Calculations on Mn₂GeI₆ in P3̄1m with PBEsol+SOC (remark: not the ground state) yield a magnetic moment per atom of 1.11 μB/atom.
With PET-OMat-S (machine-learned potential), we obtain for In4AlSb5 in I-4m2 a bulk modulus K of 41 GPa.
Calculations on NbW₃S₃Se₅ in Pm with rVV10 yield an electronic density of states near the Fermi level (within about 0.4 eV) of 0.283 states/eV per atom.
With HISS, we obtain for WHg2TlF6 in Immm an electronic density of states near the Fermi level (within about 0.4 eV) of 0.282 states/eV per atom.
Calculations on a Zr₄CoPt(100) slab in I422 (9.7 Å film) with DFT-r2SCAN yield an electron work function of 2.81 eV.
With DFT-r2SCAN, we obtain for a Sn substitutional on In (site 4 of 4) in ordered In₀.₈Al₀.₂As₀.₂Sb₀.₈ in P1 (1 in 12) a unit-cell parameter a of 4.514 Å, a b-axis length of 6.395 Å, a c-axis lattice parameter of 12.02 Å, a mean dopant–neighbour distance over the 4 closest atoms of 2.867 Å and a per-atom volume change ΔV/V_0 of 1.172 %.
Calculations on a Rb₂PdH₂(001) slab in I4/mmm (6.3 Å film) with evGW0@PBEsol (remark: doubtful) yield a calculated smallest direct gap of 3.028 eV.
With DD-RSH-CAM, we obtain for ZrSnO4 in I41md a calculated E_gap of 5.19 eV.
Calculations on a Mn substitutional on Zr in WC-type ZrTe (1 in 18) with BLYP yield an electronic density of states near the Fermi level (within about 0.4 eV) of 0.424 states/eV per atom, a spin polarization P close to the Fermi level of 10.63 %, a net spin magnetization integrated over the cell of 3.552 Bohr magnetons and a largest atomic spin magnetic moment of 3.922 Bohr magnetons.
With DFT-PBEsol, we obtain for the (0001) surface of TaCo3 in P63/mmc (4.1 Å film) a magnetic moment per atom of 0.68 μB/atom.
With DFT-HSE06, we obtain for AgCu₃In₄Te₈ in P1 a calculated largest spacing between adjacent energy levels near the Fermi level of 1.038 eV and a calculated energy separation between the highest filled and lowest empty states of 1.038 eV.
With DFT-r2SCAN, we obtain for a MnRu₂As(110) slab in Fm3̄m (4.2 Å film) (remark: doubtful) a magnetic moment per atom of 0.74 μB/atom.
Calculations on Ag₂Cu₃Al₅ in Cm with DFT-PBEsol yield a ΔH_f of -0.14 eV atom⁻¹.
Calculations on ordered Cd₀.₆Hg₀.₄S₀.₄Te₀.₆ in Cm with DFT-PBEsol yield a ΔH_f of -0.30 eV atom⁻¹.
With vdW-DF3-opt1, we obtain for BaZrIr in P4/nmm an electronic density of states near the Fermi level (within about 0.2 eV) of 0.989 states/eV per atom.
Calculations on Rb3KH4 in Pm-3m with GW (G0W0 from r2SCAN) yield a calculated largest spacing between adjacent energy levels near the Fermi level of 5.060 eV and a calculated energy separation between the highest filled and lowest empty states of 5.060 eV.